DFT results

Crystal, Symmetry, System, Method, Remark, Result
Pd3Au2Cu3, Pmmm, -, r2SCAN+rVV10, -, density of states within about 0.4 eV of the Fermi energy 0.453 states/eV per atom
La5Sn3Cl, P6_3/mcm, "substitutional bromine impurity at the chlorine site, 1 in 4", r2SCAN+SOC, -, density of states within about 0.4 eV of the Fermi energy 0.750 states/eV per atom
CaPdIn, P31m, -, r2SCAN+SOC, -, density of states within about 0.4 eV of the Fermi energy 0.471 states/eV per atom
Sc2Ir3Rh3B4, P2/m, "substitutional iron impurity at the iridium site (site 1 of 2), 1 in 6", DFT (LDA), -, density of states within about 0.4 eV of the Fermi energy 0.443 states/eV per atom
Mo4S7Te, Cm, "neutral missing sulfur atom (site 6 of 7), 24-atom cell, from the pure elements", PET-OMat-S+D3(BJ) (machine-learned potential), -, E_form 3.3 eV
InAlP2, Cm, "substitutional germanium impurity at the phosphorus site (site 1 of 6), 1 in 18", MACE-MPA-0 (machine-learned potential), -, substitution energy E_sub 1.3 eV
full-Heusler FeCo2Ge, -, "substitutional chromium impurity at the iron site, 1 in 8", DFT (LDA), -, density of states within about 0.4 eV of the Fermi energy 1.198 states/eV per atom; spin polarization P close to the Fermi level -58.71 %; total spin magnetic moment of the cell 41.06 μ_B; maximum atom-resolved spin moment 2.680 μ_B
Co2Cu5Al, Pmm2, -, DFT (r2SCAN), -, formation energy 0.0 eV atom⁻¹
Ti2Ni2Ga, P4/mbm, -, MACE-MPA-0 (machine-learned potential), -, cell volume per atom 14 Å³ per atom
Mg3Cd2HgS6, Cm, "neutral missing sulfur atom (site 2 of 6), 36-atom cell, from the pure elements", SevenNet-0 (machine-learned potential), -, E_form 2.2 eV
InGaNAs, Cm, "C substituting for N (next to 1 Ga and 3 In), 1 in 8", DFT (r2SCAN), -, substitution energy E_sub 1.8 eV
high-pressure clinoenstatite (MgSiO3), -, "substitutional iron impurity at the silicon site, 25% Fe", PBEsol+U, -, total spin magnetic moment of the cell 4 μ_B; maximum atom-resolved spin moment 3.193 μ_B
In5GaP5Sb, Pmm2, -, DFT (r2SCAN), -, a 4.192 Å; b-axis lattice constant 4.196 Å; cell parameter along the c axis 17.86 Å
Y3Sc5N8, C2/m, "neutral missing scandium atom (site 1 of 3), 32-atom cell", DD-RSH-CAM, "doubtful: the moment doesn't fit the electron count, so bands are partly filled on this k-mesh", calculated largest gap near E_F 0.472 eV; calculated E_gap (HOMO-LUMO) 0.000 eV; total spin magnetic moment of the cell 2 μ_B; maximum atom-resolved spin moment 0.451 μ_B
Ti4Ru, R-3m, "(10-10) surface, 8.9 Å film", HSE03, -, calculated bandgap energy 0.0 eV
Pt3Pd7, P-1, "Ag substituting for Pd (site 1 of 4), 1 in 21", DFT (r2SCAN), -, a 3.922 Å; b-axis lattice constant 5.536 Å; cell parameter along the c axis 7.339 Å; average distance from the dopant site to its 12 nearest neighbors 2.785 Å; relative change in mean atomic volume 0.454 %
In2Al2NAs3, Amm2, -, DFT (LDA), -, density of states within about 0.4 eV of the Fermi energy 0.195 states/eV per atom
CoPt4Cu5, P-1, -, DFT-PBEsol, -, lowest zone-center optical phonon frequency (negative if imaginary) 74.43 1/cm
Zn6SeTe5, Pm, "neutral missing tellurium atom (site 4 of 5), 24-atom cell", hybrid DFT (HSE06), -, calculated largest gap near E_F 1.217 eV; calculated E_gap (HOMO-LUMO) 1.217 eV
Ba2Ir3O8, C2/m, "substitutional nitrogen impurity at the oxygen site (site 2 of 3), 1 in 16", hybrid DFT (HSE06), -, substitution energy E_sub 2.7 eV
K2SnHfSe4, P2/m, "neutral missing potassium atom (site 2 of 2), 32-atom cell", DFT (r2SCAN), -, average outward breathing displacement of the defect's nearest neighbours 0.021 Å; maximum displacement of a host atom from its unrelaxed position 0.150 Å
V3CrRu4, Im-3m, -, SevenNet-l3i5 (machine-learned potential), -, incompressibility 246 GPa
La2NiAu2, C2/m, "(010) surface, 4.0 Å film", AM05, doubtful: it includes the strain energy of another functional's geometry, E_surf 1.3 J/m^2
Ru2RhPt, P4mm, -, DFT-PBEsol, -, elastic-constant Debye temperature T_D 478.9 K
BeCdSn4Zn2Te8, P-1, -, PET-OMAD-S (machine-learned potential), -, formation energy -0.2 eV atom⁻¹
RbTlClBr, P4/mmm, "neutral native rubidium interstitial, 32-atom cell", r2SCAN+rVV10, -, calculated largest gap near E_F 2.326 eV; calculated E_gap (HOMO-LUMO) 0.133 eV
TiTaC2, P-3m1, -, DFT-PBEsol, -, density of states within about 0.4 eV of the Fermi energy 0.266 states/eV per atom
Rb2CrH5, P4/mmm, "Ni substituting for Cr, 1 in 4", DFT-PBEsol, not the ground state, calculated largest gap near E_F 0.657 eV; calculated E_gap (HOMO-LUMO) 0.657 eV
MgIn2Y3Zn3, Amm2, -, DFT (r2SCAN), -, density of states within about 0.4 eV of the Fermi energy 0.466 states/eV per atom; ΔE_mix vs. P-62m MgYZn and P-62m InYZn -31.29 meV per atom
Cd3Hg2Se2Te3, Cm, "(010) surface, 4.5 Å film", PET-MAD-S 1.6 (machine-learned potential), -, E_surf 0.2 J/m^2
YAuGa6, P4/mmm, "neutral yttrium antisite on the gallium site (next to 5 Ga), 32-atom cell, from the pure elements", PET-OMat-S (machine-learned potential), -, E_form -0.3 eV
MgSc2Fe, P4/mmm, "(110) surface, 8.8 Å film", DFT (LDA), -, calculated bandgap energy 0.0 eV